crystal	case	theory	remark	result
gaseous SnI2	-	ωB97M-V//PBE0-D3(BJ)	-	ground-state spin multiplicity 1
non-crystalline InGaZnO₄ formed by cooling at 3 kelvin per picosecond	Zn atom (bonded to 4 O; 3.28 Å from the defect) at interstitial H (charge +1; as a hydroxyl; nearest metals Ga at 2.3 Å, Ga at 2.6 Å, In at 2.8 Å, In at 3.1 Å and In at 3.1 Å)	r2SCAN meta-GGA	such values missed their lab check; a learned potential made the glass	C_Q(⁶⁷Zn) 29.5 MHz; electric-field-gradient (EFG) asymmetry η 0.50
pristine TiN (100) facet	surface Ti atom (bonded to 5 N, and to Si of the adsorbate; 0.1 Å below the adsorbate-free surface's top heavy atom) beside intact adsorbed Si2Cl6, adsorbate coverage of 0.86 per nm²	PBEsol ΔSCF on r²SCAN+rVV10 geometries	its lab check passed, but had no case like this; partly dissociated, with a bond stretched by over 18%	Ti 2p3/2 chemical shift referenced to the substrate's own Ti 2p3/2 line -0.13 eV
unsupported (101) slab of rutile TiO₂ (space group P42/mnm) containing 2 cation layers	bare surfaces	r²SCAN+rVV10	the same calculation in HSE06 missed its lab check; the k-mesh can miss a band edge	IP (bulk VBM, average of both sides) 6.54 eV